DFT results

Within GGA-PBEsol, Sr2ZrSnO6 in I4/m is found to have an electron band mass of 0.51 m_0.
SnSi2O6 in C222 (on the lattice of GeSi2O6) was studied in GGA-PBEsol, where its electron band mass equals 0.62 m_0.
ordered Sc0.75Al0.25N in C2/m, No. 12 (applied [100]–[010] shear of +6.75%) was studied in r²SCAN (remark: doubtful), where its electron band mass equals 0.33 m_0.
Within r²SCAN, Mg3SeTe2 in Imm2, No. 44 is found to have an electron band mass of 0.21 m_0.
A 2D sheet of W2MoS4Se2 was studied in GFN1-xTB (tight binding), where its electron band mass equals 0.51 m_0.
Within GGA-PBE, ordered Mg0.4Zn0.6S in R3m, No. 160 ((0001)-plane biaxial strain: +3%) is found to have an electron band mass of 0.19 m_0.
Measurements on unstrained AgBr (rocksalt, Fm-3m) find an electron mass of 0.288 m_e (polaron mass, cyclotron resonance). Within GFN1-xTB (tight binding), rock-salt AgBr in Fm-3m (+0.5% biaxial strain in the (111) plane) is found to have an electron band mass of 0.61 m_0.
ordered Sc0.6In0.2Al0.2N in R3m, No. 160 ((0001)-plane biaxial strain: +3%) was studied in r²SCAN, where its electron band mass equals 0.47 m_0.
Ag2ZnC4N4S4 in C2/c, No. 15 (uniaxial strain ε = +0.75% along [100]) was studied in GGA-PBEsol, where its electron band mass equals 1.22 m_0.
ordered W0.75Mo0.25SeTe in Pmm2, No. 25 (+3% biaxial (010) strain at constant perpendicular cell length) was studied in PBE+D3(BJ), where its electron band mass equals 0.51 m_0.
cubic K3Sb in Fm-3m (at 3 GPa) was studied in PBE+D3, where its electron band mass equals 0.17 m_0.
Within GGA-PBE, lutetium hafnate pyrochlore is found to have an electron band mass of 0.53 m_0.
Within rev-vdW-DF2, ordered W0.5Mo0.5Se0.5TeS0.5 in P3m1, No. 156 ((0001)-plane biaxial strain: +1.5%) is found to have an electron band mass of 0.82 m_0.
Within LAK, Sn3PO4F3 in R3, No. 146 is found to have an electron band mass of 0.85 m_0.
Within GFN1-xTB (tight binding), TiSi3C4 in P3m1 (-1.5% uniaxial strain along [11-20]) is found to have an electron band mass of 1.43 m_0.
ordered W0.75Mo0.25S2 in Imm2, No. 44 was studied in GFN1-xTB (tight binding) (remark: doubtful), where its electron band mass equals 0.88 m_0.